Formula, Space group, Case, Functional, Result, measured
TiNiSi, F-43m, -, hybrid DFT (HSE06), calculated energy gap 1.03 eV, -
trigonal BaGaGe, P3m1, -, DFT (PBEsol), magnetic moment 0.00 μB/atom, -
monoclinic LuCuTe₂, P2₁/m, -, hybrid DFT (HSE06), calculated Eg^dir 1.16 eV, -
RbNaAl2Te4, I422, -, r²SCAN+rVV10, min. optical phonon freq. -16 cm-1; highest phonon frequency at Γ with the non-analytical term correction 344 cm-1, -
tetragonal Hf₂MoB₂, P4/mbm, -, DFT (PBEsol), E_f -0.66 eV per atom, -
orthorhombic SrCu₅P₃, Cmcm, -, "a learned potential, Reuss's bound at 300 K, on a structure that the potential relaxed and DFT didn't", "KR (300 K, MLIP) 99.2 GPa", -
KNbWO6, P2, -, DFT (r2SCAN), mean atomic volume 13.6 A^3/atom, -
hexagonal NaSrBr₃, P6₃mc, -, DFT (PBEsol), magnetic moment 0.00 μB/atom, -
orthorhombic Bi₂O₂(TeO₃), Aem2, -, "r²SCAN, of the electrons alone, at long wavelengths", refractive index anisotropy (Δn) 0.067; refractive index n 2.259, "refractive index = 2.35 (smirnite, at 589 nm, least principal value)"
monoclinic BaBeCl₄, C2/m, -, r²SCAN+rVV10, E_f -2.37 eV per atom, -
tetragonal NaMg₃SiAs, P4/nmm, -, "a calculation of effective masses (r²SCAN on HSE06's structure, without spin-orbit coupling)", splitting between the spin-up and spin-down valence band maxima 0.00 eV; mean m* of the heavier charge carrier (r²SCAN) 0.50 mₑ, -
orthorhombic K₂CdO₂, Pbcn, -, DFT (r2SCAN), magnetic moment 0.00 μB/atom, -
NaSbO2, Cc, -, DFT (r2SCAN), frequency of the highest optical mode at q = 0 neglecting LO–TO splitting 697 cm-1; frequency ω of the phonon with the highest Raman intensity 482 cm-1; dS/dΩ of the strongest Raman line with ω > 50 cm⁻¹ 104.3 10⁻⁹ per cm and steradian; Raman efficiency summed over all non-longitudinal modes above 50 cm⁻¹ 523.2 10⁻⁹ per cm and steradian; integrated intensity of the strongest Raman peak relative to the total above 50 cm⁻¹ (LO modes excluded) 20 %, -
orthorhombic (NF₃)(BrF₅), Cmc2₁, -, r²SCAN+D4, E_f -0.82 eV per atom, -
low-cristobalite GaPO₄, -, -, r²SCANh, E_f -2.34 eV per atom, "GaPO4 (trigonal, P3121): formation enthalpy = -1413 kJ/mol"
trigonal Pb₃Zn₄S₄, P3m1, -, DFT (PBEsol), mean atomic volume 23.0 A^3/atom, -
vacancy-ordered double perovskite Cs₂HfI₆, -, -, "r²SCAN, of the electrons alone, at long wavelengths", refractive index anisotropy (Δn) 0.000; refractive index n 2.009, -
orthorhombic Sr₃GeO, Pnma, -, DFT (r2SCAN), E_f -1.60 eV per atom, -
tetragonal Ga₂TeS₂, I4₁md, -, hybrid DFT (HSE06), calculated Eg^dir 3.14 eV, -
hexagonal BaPd₃Ga₂, P6/mmm, -, DFT (r2SCAN), calculated density 8.56 g/cc; E_coh 4.11 eV per atom; total density of states (TDOS) at EF 0.221 per eV per atom, -
rhombohedral YNi₂ScO₆, R3, -, hybrid DFT (HSE06), largest local moment 1.64 μ_B; saturation magnetic polarisation Js 0.00 T, -
orthorhombic LaAgTa₄O₁₂, Amm2, -, hybrid DFT (HSE06), calculated band gap in the presence of spin-orbit coupling 3.26 eV, -
MgPd2Cu, Fm-3m, -, DFT (r2SCAN), calculated density 8.78 g/cc; E_hull (compound itself excluded from the hull) -9 meV per atom; E_coh 3.93 eV per atom; total density of states (TDOS) at EF 0.17 per eV per atom, -
monoclinic K₃AgW₂O₈, C2/c, element: O, "r²SCAN, with a core hole", average O 1s binding energy (core-hole method) 529.21 eV; span of 1s XPS binding energies over all oxygen sites 0.31 eV, -